{"formula": "hexagonal indium(III) nitride", "case": "hydrogen interstitial defect, defect charge of +1", "xc": "r²SCAN", "remark": "rough, as an atom is too loosely held to be harmonic", "spring constant for stretching between hydrogen and the closest nitrogen atom [eV/Å²]": 36.0, "force constant k of the H–In stretch (2 nearest In atoms) [eV/Å²]": 2.8, "spring constant for stretching between hydrogen and the 3rd closest indium atom [eV/Å²]": 2.7, "k_stretch(H–N) for the 2nd–3rd closest N atoms to H [eV/Å²]": -0.2}
{"formula": "gaseous MoO2(Me-amd)", "case": "name: (N,N'-dimethylacetamidinato)dioxomolybdenum", "xc": "binary-encounter-Bethe (BEB) theory on Hartree-Fock orbitals with an ωB97M-V threshold", "remark": "not checked against measurements; Hartree-Fock's electronic state may differ from DFT's", "total electron-impact ionization cross section at 8 eV [Å²]": 0.0352, "total electron-impact ionization cross section at 10 eV [Å²]": 0.387, "total electron-impact ionization cross section at 12 eV [Å²]": 0.856, "total electron-impact ionization cross section at 15 eV [Å²]": 2.14, "total electron-impact ionization cross section at 20 eV [Å²]": 5.78, "total electron-impact ionization cross section at 30 eV [Å²]": 12.0}
{"formula": "amorphous In-Ga-Zn oxide (In:Ga:Zn = 3:1:2)", "case": "Zn atom (with a share of the trapped electrons; neighbours O at 1.98, 1.99 and 2.04 Å; nearest metal Ga at 2.42 Å; 2.37 Å from the defect) at interstitial H (charge -1; as a hydroxyl; nearest metals Zn at 2.4 Å, Zn at 2.4 Å, Zn at 2.5 Å, In at 2.8 Å and In at 2.9 Å)", "xc": "HSE06 on r²SCAN geometries", "remark": "such values missed their lab check; a learned potential made the glass; metals trap two of the electrons, and in HSE06 such forms are almost never as stable as charge +1; the sign means little, as η is near 1", "nuclear quadrupole coupling constant C_Q of ⁶⁷Zn [MHz]": -12.8, "EFG tensor asymmetry": 0.84}
{"formula": "CH2C(ads) → CHC(ads) + H(ads) on the Mo(110) surface", "xc": "harmonic transition-state theory on RPBE//rev-vdW-DF2", "remark": "the saddle is mainly another motion than the bond's breaking", "log₁₀ of the forward rate constant kf (s⁻¹) at 200 °C": 11.3, "log₁₀ of the forward rate constant kf (s⁻¹) at 300 °C": 11.5, "log₁₀ of the forward rate constant kf (s⁻¹) at 400 °C": 11.7, "log10(k_rev/s⁻¹) at 300 °C, per site at unit coverages": 3.5}